Calculated properties

crystal	case	method	remark	C_Q (e²qQ/h) of ¹⁷O [MHz]	quadrupolar asymmetry
a-In–Ga–Zn–O with cation ratio In:Ga:Zn = 3:1:2	O atom (neighbours Ga at 1.82 Å (which has 4 O), In at 2.12 Å (5 O), In at 2.20 Å (6 O); 3.98 Å from the defect) at interstitial H (charge -1; as H on metal; nearest metals In at 1.8 Å, In at 2.0 Å, In at 2.8 Å, In at 3.0 Å and In at 3.4 Å)	LAK on r2SCAN geometries	such values missed their lab check; a learned potential made the glass; usually not the lowest form at this charge; includes a lasting rearrangement of the glass	4.67	0.19